Simulation summary

Hf3NbO8 [Cmmm], +3% [010] uniaxial strain by PET-MAD-S 1.6 (machine-learned potential) -> E_strain 16.52 meV/atom, stress along the uniaxial loading direction (positive for tension) 16.24 GPa